Simulation summary

Within HSE, orthorhombic NiSiZr (space group Imma) is found to have a lowest optical phonon at the zone centre (negative if imaginary) of 108.4 cm⁻¹.